{"formula": "BaNiO3", "sg": "P63mc", "xc": "HISS", "remark": "doubtful", "computed direct band gap [eV]": 4.055}